First-principles data

Sr2AuBiO6 (space group #12) | PBEsol | transverse speed of sound in a polycrystal 2.052 km/s | elastic Debye temperature 278.9 K
Rb2K2AuICl2 (space group P2/m) | PBEsol | transverse speed of sound in a polycrystal 1.397 km/s | elastic Debye temperature 138.5 K
BeZnS2 (space group #8) | PBEsol | transverse speed of sound in a polycrystal 3.685 km/s | elastic Debye temperature 479.3 K
Y2Mn2CoCuGe4 (space group #21) | PBEsol | transverse speed of sound in a polycrystal 2.813 km/s | elastic Debye temperature 368.1 K
Cd2SnSiAsSb3 (space group #1) | PBEsol | transverse speed of sound in a polycrystal 1.974 km/s | elastic Debye temperature 210.7 K
HgZn3SeTeS2 (space group #25) | Stillinger-Weber (force field) | transverse speed of sound in a polycrystal 2.250 km/s | elastic Debye temperature 261.1 K
ZrTaAlC (space group #187) | PBEsol | transverse speed of sound in a polycrystal 3.607 km/s | elastic Debye temperature 478.6 K
ScSbO4 (space group Cmmm) | LDA | transverse speed of sound in a polycrystal 4.211 km/s | elastic Debye temperature 620.7 K